Computed values

Crystal & Space group & expt. & Method & Result \\
\hline
HfOsBe & P-62m & - & r²SCAN & density 13.85 g/cm³; energy above competing phases 380 meV/atom; cohesive energy 6.36 eV/atom; states at Fermi level 0.70 per eV per atom \\
orthorhombic Ti3GaB2 & Pmm2 & - & r²SCAN & density 5.31 g/cm³; cohesive energy 5.62 eV/atom; states at Fermi level 0.37 per eV per atom \\
monoclinic BeMnCl4 & Pc & - & r2SCAN+U & density 2.30 g/cm³ \\
monoclinic CuSi4P3 & Cc & - & r²SCAN & density 3.03 g/cm³; energy above competing phases 7 meV/atom; cohesive energy 4.29 eV/atom \\
SrPbWO5 & C2/m & - & r²SCAN & density 6.76 g/cm³; energy above competing phases 91 meV/atom; cohesive energy 5.74 eV/atom \\
SrZnBr4 & P-421c & - & r2SCAN+rVV10 & density 4.35 g/cm³; cohesive energy 3.28 eV/atom \\
orthorhombic cobalt monoboride (CoB) & Pnma & density = 7.29 g/cm³ & PBEsol & density 7.70 g/cm³; states at Fermi level 0.10 per eV per atom \\
FeNF3 & R-3m & - & r2SCAN+U & density 3.00 g/cm³; energy above competing phases 18 meV/atom \\